r2SCAN on r2SCAN+rVV10 geometries gives reacted AlMe2Cl (split into CH3AlCl (on Si) and CH3 (on Si)) on adsorbate-free Si(100) with buckled Si-Si dimers in a p(2×2) arrangement (θ = 0.85 nm⁻²) (remark: other products may be lower) a shift of the vacuum level by the adsorbate (relative to the adsorbate-free surface) of 0.32 eV.

rev-vdW-DF2//r2SCAN+rVV10 gives butylphosphonic acid adsorbed on clean (0001) facet of Co (1.47 nm² supercell) (remark: this method missed its lab check on desorption) a molecular adsorption energy (negative if bound) of -1.25 eV.

HISS predicts that interstitial H in amorphous In-Ga-Zn-O with an In:Ga:Zn atomic ratio of 1:1:4 (EF at CBM, ½H2 as reference state, 156-atom structure no. 6) (remark: a learned potential made the glass; not checked against measurements) has a formation energy at the most stable site (charge +1) of -0.83 eV, a formation energy at the most stable site (charge -1, counting only the hydride at -1) of 0.29 eV and a formation energy at the most stable site (charge -1, as a hydroxyl beside two trapped electrons) of 0.41 eV.

r2SCAN ΔSCF gives the metal atom (of those within 4 Å) whose 1s level changes most at interstitial H (charge +1) in amorphous In-Zn-O with In:Zn = 1:1 (remark: not checked against measurements; a learned potential made the glass; without the cell's charged background, about 0.2 eV higher per unit of positive charge; most sites include a lasting rearrangement of the glass) a core-level In 3d binding-energy shift (relative to its element's mean in the defect-free film, mean over 8 sites where that is In) of 0.16 eV, a core-level In 3d binding-energy shift (relative to its element's mean in the defect-free film, lowest of 8 sites where that is In) of 0.01 eV, a core-level In 3d binding-energy shift (relative to its element's mean in the defect-free film, highest of 8 sites where that is In) of 0.40 eV, a core-level In 3d binding-energy shift (relative to its element's mean in the defect-free film, mean over the 4 sites where it's bonded to 5 O) of 0.17 eV and a core-level In 3d binding-energy shift (relative to its element's mean in the defect-free film, mean over the 4 sites where it's bonded to 6 O) of 0.15 eV.